ScAl<sub>5</sub>N<sub>6</sub> in R3, No. 146, neutral N vacancy (site 2 of 4), 24-atom supercell, referenced to the pure elements by DFT (r2SCAN) => E<sub>f</sub> 5.46 eV
TiSi in Cmmm, (100) surface, 9.1 Å film by vdW-DF-cx => theoretical band gap 0.00 eV [experiment: bulk TiSi (Pnma): band gap = 0 eV (metallic, no gap)]
ordered AlAs<sub>0.6</sub>Sb<sub>0.4</sub> in Cm, No. 8 by DFT-PBEsol => average distance from Al to its 4 nearest neighbors 2.543 Å
MgTe, (10-10) film, about 12 Å thick by LAK => ionization potential 6.09 eV
O3-type sodium chromium disulfide(11-20) slab in R-3m, No. 166, film 3.5 angstroms in thickness by BLYP => max. atomic spin moment m<sub>s</sub> 2.851 μ_B
NbW<sub>2</sub>S<sub>6</sub>, Bi atom occupying a S lattice site (next to 1 Nb and 2 W) in a sheet, 1 out of 30 by DFT (r2SCAN) => lattice parameter a 3.245 Å, unit-cell parameter b 16.83 Å, height difference Δz between the highest and lowest atoms 3.845 Å, average of the 3 shortest interatomic distances from the doping site 2.960 Å, relative variation of the area per atom -0.677 %
ScSbTe<sub>3</sub>, 2D sheet by DFT-PBEsol => ionization potential 5.23 eV
ordered HfTa<sub>1.5</sub>Nb<sub>0.5</sub>C<sub>3</sub> in Pm, No. 6, neutral Hf vacancy (site 2 of 2), 24-atom supercell, referenced to the pure elements by vdW-DF2 (remark: doubtful: it includes the strain energy of another functional's geometry) => E<sub>f</sub> 4.55 eV
ordered Hg<sub>0.5</sub>Mg<sub>0.5</sub>Se<sub>0.5</sub>Te<sub>0.5</sub>(11-20) slab in R3m, No. 160, film 11.2 angstroms in thickness by PBE+D3(BJ) => theoretical band gap 1.35 eV
MoSSe in P-6m2, No. 187, neutral S-on-Mo antisite (next to 6 Se), 24-atom simulation cell by PBE0 (remark: doubtful) => total spin magnetic moment of the cell 0.500 μ_B, max. atomic spin moment m<sub>s</sub> 0.442 μ_B
lithium chloride(11-20) slab in P6<sub>3</sub>mc, No. 186, film 5.9 angstroms in thickness by PET-MAD-S 1.6 (machine-learned potential) => E<sub>surf</sub> 0.25 J/m²
hexagonal cadmium sulfide, neutral S vacancy, 36-atom host supercell, S-rich regime by PET-OMat-S (machine-learned potential) => E<sub>f</sub> 2.67 eV